Simulation summary

r²SCAN run on CaYPt (Pnma) finished: ħω_p = 1.99 eV, Fermi velocity vF (rms) = 2.19 ×10⁵ m/s, electrical resistivity times electron MFP = 30.0 ×10⁻¹⁶ Ω m², minimum plasma energy ħω_p = 1.83 eV, ωp,max = 2.23 eV, best-axis ρλ = 25.8 ×10⁻¹⁶ Ω m²
r²SCAN run on V5WRh2 (Amm2) finished: average volume of vanadium atoms by Bader partitioning = 10.6 Å3, average volume of tungsten atoms by Bader partitioning = 18.7 Å3, average volume of rhodium atoms by Bader partitioning = 18.6 Å3
r²SCAN + SOC run on C10H16 (P-421c) finished: energy separation of the spin-split valence bands = 0.00 meV, SOC-induced conduction-band spin splitting = 0.00 meV
r²SCAN run on V6MnGe (Pm-3) finished: CIELAB lightness L* = 83, colour parameter a* = -1, colour coordinate b* = 5, C* = 5
r²SCAN+rVV10 run on C19H16BrP (P21) finished: volume per atom = 9.9 Å³ per atom
r²SCAN+rVV10 run on AcSeS (P21/c) finished: effective mass of electrons = 0.38 m₀
r²SCAN run on CdSbS2Br (C2/m) finished: computed volumetric deformation potential of the energy gap = -1.38 eV, computed change in the smallest direct energy gap per unit volumetric strain = -1.55 eV
r²SCAN+rVV10 run on MnPSe3 (R-3) finished: average Mn Bader charge = 1.16 e, average P Bader charge = 0.42 e, average Se Bader charge = -0.52 e
r²SCAN run on Hf4AuSiC2 (P-6m2) finished: optical dielectric constant (real part, 633 nm) = 2.3, imaginary permittivity ε″ at 633 nm = 13
r²SCAN run on Ni2RhAu (P4/mmm) finished: μ_0M_s = 0.56 T, Fermi-level spin polarization = -54 %
r²SCAN run on PdSO3 (C2/m) finished: r2SCAN-calculated gap in the absence of spin-orbit effects = 0.75 eV
r²SCAN run on PdInGa (Pnma) finished: C11 = 128 GPa, C12 = 108 GPa, C13 = 68.0 GPa, C22 = 134 GPa, C23 = 82.0 GPa, C33 = 161 GPa
r²SCAN run on AcPaNi2Si2 (P-3m1) finished: optical dielectric constant (real part, 633 nm) = 1.2, imaginary permittivity ε″ at 633 nm = 22
r²SCAN+rVV10 run on NpPo (R-3m) finished: bare conduction-electron plasma energy Ep = 2.56 eV, lowest principal unscreened plasma frequency = 2.39 eV, position of the lowest plasmon resonance = 11.06 eV, total solar absorptance of an opaque surface = 56 %, VLT (10 nm film) = 53 %, width of the energy range where the principal components of Re ε differ in sign = 0.00 eV
r²SCAN run on Ni2Rh9Cu (P4/mmm) finished: net magnetization = 0.59 Bohr magnetons per atom
r²SCAN run on La3AlGe (Fmmm) finished: optical dielectric constant (real part, 633 nm) = 0.98, imaginary permittivity ε″ at 633 nm = 24
r²SCAN run on Zr4SnC2Se (P-6m2) finished: first-neighbor distance r(Zr–C) = 2.33 Å, first-neighbor distance r(Zr–Se) = 2.78 Å, first-neighbor distance r(Zr–Sn) = 3.12 Å
r²SCAN+U run on CoPtSbO6 (P42nm) finished: mean Co spin magnetic moment including the spin polarization it induces = 4 μ_B
r²SCAN run on UPd2Ge2 (I4/mmm) finished: N(EF) including spin-orbit coupling = 0.73 per eV per atom
r²SCAN run on YHfRh2 (P4/mmm) finished: EFG tensor eigenvalue Vzz for Rh = -0.74 ×10²¹ V/m², η of the EFG at Rh = 0.00
r²SCAN run on TaN (I41md) finished: shear modulus G = 270 GPa, E-modulus = 648 GPa, Poisson's ratio (μ) = 0.20, ρ = 15 g/cm³, bulk modulus = 358 GPa, universal anisotropy factor AU = 0.04 [lab value: TaN (hexagonal): Young's modulus 590 GPa; TaN (phase not stated): density 13.8 g/cm³ (given as specific gravity), bulk modulus 288 GPa]
r²SCAN+rVV10 run on K2PS5 (P-1) finished: valence-band separation Ev1 − Ev2 = 0.11 eV
r²SCAN run on Y2AgZn16 (R3m) finished: resistivity–mean free path product along the worst axis = 22.6 ×10⁻¹⁶ Ω m²
r²SCAN run on Ta2Co (I4/mcm) finished: ħω_p = 3.60 eV, Fermi velocity vF (rms) = 3.15 ×10⁵ m/s, electrical resistivity times electron MFP = 12.6 ×10⁻¹⁶ Ω m², minimum plasma energy ħω_p = 3.54 eV, ωp,max = 3.63 eV, best-axis ρλ = 12.5 ×10⁻¹⁶ Ω m²